Calculated properties

compound & symmetry & system & functional & DOS near EF (about ±0.2 eV) [states/eV per atom] \\
\hline
hexagonal KGeAsI₂ & P-6m2 & at 1.5 GPa & r2SCAN & 1.096 \\
RuNiSi4 & R-3m & - & PBE & 0.350 \\